According to HSE06 with spin-orbit coupling, orthorhombic ScO(OH) in Cmc2₁, no. 36 has a ΔE_valley (VBM, HSE06) of 0.000 meV. According to HSE06, cubic Ba₂SrMoO₆ in Fm3̄m, no. 225 has a net magnetic moment μ of 0.00 Bohr magnetons per atom. According to r2SCAN+rVV10, NaBeAs2 in P4/nmm has a net magnetic moment μ of 0.00 Bohr magnetons per atom. At the HSE06 level, trigonal MgBe₂N₂ in P3̄m1, no. 164 shows a calculated energy gap of 5.42 eV. At the r2SCAN level, Ca2GaGeN in P21/m shows a net magnetic moment μ of 0.00 Bohr magnetons per atom. According to HSE06, tetragonal GaAlN₂ in P4̄m2, no. 115 has an average volume per atom of 10.9 A^3/atom. According to a calculation of effective masses (r2SCAN on HSE06+D3's structure, without spin-orbit coupling), Si4CH3Br in P3 has a ⟨mh*⟩ of 0.70 mₑ, a DOS effective mass of electrons mde of 3.33 mₑ, a smallest principal value of the conduction-band effective mass tensor of 0.23 mₑ, a splitting between the lowest and next conduction bands at the conduction band minimum of 0.80 eV, a hole DOS mass of 1.71 mₑ and an effective hole mass mh* along the direction of smallest mass of 0.47 mₑ. At the r2SCAN level, rhombohedral CaMg(TeO₃)₂ in R3̄, no. 148 shows a highest zone-centre vibrational wavenumber excluding the longitudinal-optical (LO) shift of 709 cm^-1, a frequency of the most intense Raman mode in the 700–1400 cm⁻¹ range of 705 cm^-1, a Raman scattering efficiency of the strongest peak in the 700–1400 cm⁻¹ range of 662.9 10⁻⁹ per cm and steradian, a total Raman scattering efficiency in the 700–1400 cm⁻¹ range (excluding LO modes) of 662.9 10⁻⁹ per cm and steradian and a peak area of the strongest Raman mode in the 700–1400 cm⁻¹ region normalized to the area of the entire spectrum of 59 %.